* Ge(110), with one H on each top Ge atom, etch step (*Ge)(*GeH)2GeH + HBr(g) → (*Ge)(*GeH)2GeBr + H2(g) (HBr replacing H), 1.36 nm² cell: r2SCAN+rVV10 (remark: not checked against measurements; includes a rearrangement after desorption) desorption energy E_des of the volatile product -0.60 eV
* SiH₄ adsorbed on the silicon-terminated (112) face of tetragonal MoSi₂ already carrying 16.9 silicon adatoms per square nanometer, 1.24 nm² surface supercell: rev-vdW-DF2 (remark: this method missed its lab check on clean surfaces; the surface itself rearranges; the layer rearranges into a lower form than its reference; the layer has a lower arrangement that the search missed) energy of adsorption (negative = exothermic) -0.28 eV, coverage-induced change in adsorption energy from the clean surface (positive if weaker) -0.06 eV
* Si–O bond cleavage in SiF₃-OSiH₃ (a cluster model of SiO₂) by HF₂⁻ in aqueous solution, microsolvated by 3 extra waters, 1 mol/L etchant, associative route: r2SCAN-D4/SMD//B3LYP-D4 (remark: this method missed its lab check) Gibbs energy change ΔG for forming the prereaction complex from the separated reactants at 25 °C 23.8 kJ/mol, ΔG of the first intermediate (adduct) vs. separated reactants at 25 °C -23.6 kJ/mol, G_rel of TS2 (Si–F forming, 2 × H transfer, 25 °C, zero at isolated reactants) -4.0 kJ/mol, second-intermediate free energy referenced to the free reactants (adduct, 25 °C) -40.2 kJ/mol, Gibbs energy ΔG at 25 °C of the third intermediate (an adduct) referenced to infinitely separated reactants -45.8 kJ/mol, ΔG(isolated reactants → Si–O cleavage TS4) at 25 °C -19.4 kJ/mol
* C54 titanium disilicide, crystal structure from r²SCAN, cell edges a, b, c in order of increasing length: HSE areal ballistic conductance for transport normal to the (001) plane 0.522 ×10¹⁵ S/m², areal ballistic conductance for transport normal to the (100) plane 0.644 ×10¹⁵ S/m², areal ballistic conductance for transport normal to the (010) plane 0.578 ×10¹⁵ S/m², areal ballistic conductance for transport normal to the (110) plane 0.632 ×10¹⁵ S/m², areal ballistic conductance for transport normal to the (101) plane 0.619 ×10¹⁵ S/m², areal ballistic conductance for transport normal to the (011) plane 0.598 ×10¹⁵ S/m²
* bixbyite indium(III) oxide, phosphorus at the indium position, In position of site symmetry C2, defect charge +2: r²SCAN smallest eigenvalue of the on-site force-constant matrix of P 44.9 eV/Å², on-site force constant of P along the intermediate principal axis 48.5 eV/Å², largest eigenvalue of the on-site force-constant matrix of P 59.8 eV/Å²
* Σ27 (115)[1-10] symmetric tilt grain boundary in rock-salt TaC: r2SCAN + Landauer transport (remark: this method missed its lab check on pure metals' clean boundaries; may not be converged) Sharvin-corrected specific resistance 1.96 fΩ m², average reflection probability R 66.6 %, area-normalized Landauer conductance 0.3399 ×10¹⁵ S/m²
* silicon, pair made of a chlorine interstitial and antimony on a lattice site, charge 0, C1 symmetry, local vibrational mode: the only one: RPBE at r2SCAN's lattice (remark: may depend on the cell's size and k-points) harmonic vibrational frequency 526 1/cm
* rutile TiO2 with 2 Al for Ti and 1 O vacancy in 16 formula units, lowest arrangement found, (110) film strained 50% of the way to the lattice of SnO2, space group Cm: GGA-PBEsol (remark: not checked against measurements; the rutile cell can't hold a distortion that may lower it; for one orientation of the dopants) ΔE_strain relative to the unstrained structure 96.1 meV per formula unit, ⟨σ∥⟩ (tension positive) 12.0 GPa, in-plane strain imposed via the basal lattice parameter (positive = tensile) 2.06 %, in-plane film strain due to the mismatch in c (positive if tensile) 4.75 %
* clean (110) surface of RuAl, surface Ru atom (bonded to 6 Al and 4 Ru, and to Cl and Mo of the adsorbate; 0.3 Å above the adsorbate-free surface's top heavy atom) beside intact adsorbed MoO2Cl2, surface concentration Γ = 1.00 nm⁻²: PBEsol ΔSCF on r2SCAN+rVV10 geometries (remark: its lab check passed, but had no case like this; partly dissociated, with a bond stretched by over 18%; at best metastable, as a reacted form is lower) binding energy offset of the ruthenium 3d5/2 photoemission peak from the substrate's own peak 0.49 eV
* the gas-phase dissociative ionization e⁻ + TaH → Ta + H⁺ + 2 e⁻: B2GP-PLYP-D3(BJ)//ωB97X-D3(BJ) (remark: not checked against measurements; a ground state's spin is unsure; an atom's spin-orbit lowering may be too small) minimum energy thermochemically required for the reaction at 0 K 15.85 eV
* O vacancy near the amorphous HfO₂/amorphous In₂O₃ interface, 5.4 Å into the amorphous HfO2 from interface 1, total charge +1, reaction: H in the O vacancy → the vacancy + H on a nearby anion: HISS (remark: one path at one site in one model; an end point may not be fully relaxed; not checked against measurements) barrier for the forward reaction 2.53 eV
* gaseous BHMe, name: hydrido(methyl)boron: ωB97M-V//ωB97X-D3(BJ) (remark: not checked against measurements) vertical ionization potential 7.88 eV, EA_ad 0.05 eV, first VDE of the corresponding monoanion 0.32 eV
* cubic BAs (F-43m): r2SCAN + Boltzmann transport (3- and 4-phonon and isotope scattering) (remark: only informally compared with measurements) κ_lat(200 K) 2630 W/(m·K), κ_lat(300 K) 1450 W/(m·K), κ_lat(400 K) 889 W/(m·K), κ_lat(600 K) 440 W/(m·K) [experiment: thermal conductivity = 1300 W/(m K) (cubic)]
* balanced reaction RuO₄(g) + 8 N₂H₄(g) ⟶ Ru(s) + 4 H₂O(g) + 4 H₂(g) + 8 NHNH(g): RPBE//rev-vdW-DF2 (remark: this method missed its lab check, putting depositions too far uphill) E_elec(products) − E_elec(reactants) 3.93 eV, Gibbs reaction energy at 200 °C, all gases at 1 bar each -2.29 eV, Gibbs reaction energy at 300 °C, all gases at 1 bar each -3.27 eV, Gibbs reaction energy at 400 °C, all gases at 1 bar each -4.26 eV
* orthorhombic nickel monosilicide (Pnma, orthorhombic), random distribution of interstitial hydrogen, 12.0 for every 100 atomic sites of the perfect crystal: r2SCAN on PBEsol geometries DOS at EF 0.28 states/(eV atom)
* cubic carbon (Fd3̄m, cubic), manganese on a lattice site, most stable geometry for each charge state: DD-r2SCAN one third of the trace of the isotropic elastic dipole tensor, Tr(P)/3, in the +1 charge state with the Fermi energy at the valence-band edge (positive if the defect expands the lattice) 26.3 eV
* clean (100) surface of TiN, S atom (bonded to 2 C, and to Ti of the surface) of intact adsorbed thiophene, surface concentration Γ = 0.86 nm⁻²: PBEsol ΔSCF on r2SCAN+rVV10 geometries (remark: not checked against measurements) core-level S 2p3/2 binding-energy shift (relative to S bonded to 2 C in gaseous thiophene, after adding the adsorbate-free surface's work function) -3.88 eV
* amorphous In-Ga-Zn-O (In:Ga:Zn = 1:1:4), In atom (bonded to 5 O at 2.09 to 2.19 Å), no defects, quench #3: r²SCAN (remark: such values missed their lab check, which had only other elements; a learned potential made the glass) ¹¹⁵In quadrupolar coupling constant C_Q -130 MHz, η (EFG) 0.37
* amorphous In-Ga-Zn-O (In:Ga:Zn = 1:3:2), O atom (bonded to 2 Ga and 1 Zn; 3.62 Å from the defect) at interstitial H (charge +1; as a hydroxyl; nearest metals Zn at 2.4 Å, Zn at 2.5 Å, Ga at 2.6 Å, Zn at 2.7 Å and In at 2.7 Å): LAK on r2SCAN geometries (remark: such values missed their lab check; a learned potential made the glass; the sign means little, as η is near 1) ¹⁷O quadrupolar coupling constant C_Q -2.34 MHz
* amorphous In-Ga-Zn-O (In:Ga:Zn = 4:1:1), In atom (bonded to 5 O; 2.55 Å from the defect) at interstitial H (charge -1; as a hydroxyl; nearest metals In at 2.4 Å, In at 2.4 Å, In at 2.5 Å, In at 2.9 Å and Ga at 3.0 Å): HSE06 on r2SCAN geometries (remark: such values missed their lab check, which had only other elements; a learned potential made the glass; metals trap two of the electrons, and in HSE06 such forms are almost never as stable as charge +1; includes a lasting rearrangement of the glass) ¹¹⁵In quadrupolar coupling constant C_Q 315 MHz
* CH₃CH₂I(a) → CH₂CH₂I(a) + H(a) on the W(110) facet: optB88-vdW//rev-vdW-DF2 (remark: the same calculation in rev-vdW-DF2 missed its lab check; further bonds break past the saddle) activation energy from the adsorbed reactant 0.13 eV, transition-state energy referenced to the vapour-phase reactant -1.20 eV
* monoclinic HfO2 (P21/c), Si on Hf's site next to interstitial H, charge -1, C1 symmetry, local vibrational mode: the highest of 6, mainly a stretch of Si-H: r²SCAN anharmonic fundamental wavenumber without mode coupling 2675 1/cm, anharmonic wavenumber of the first overtone 5288 1/cm, anharmonic fundamental frequency with H replaced by D 1937 1/cm, anharmonic H/D frequency ratio 1.381, relative anharmonic shift from the harmonic wavenumber -2.3 %
* an isolated pair of neutral Ti and I atoms, lowest electronic state found, spin-unrestricted: scalar-relativistic PBE0 (remark: unlike r2SCAN's) number of unpaired electrons (nα − nβ) at r = 1 Å 1, number of unpaired electrons (nα − nβ) at r = 1.3 Å 3
* the gas-phase abstraction RhF6 + SiH3 → RhF5 + SiH3F: collision theory for hard spheres 5 Å across (remark: not checked against measurements; no saddle was found, and the real rate may be far lower) log10 rate constant (upper bound, cm3 molecule-1 s-1, 100 °C, high-P limit) -9.4, log10 rate constant (upper bound, cm3 molecule-1 s-1, 200 °C, high-P limit) -9.3, log10 rate constant (upper bound, cm3 molecule-1 s-1, 300 °C, high-P limit) -9.3, log10 rate constant (upper bound, cm3 molecule-1 s-1, 400 °C, high-P limit) -9.2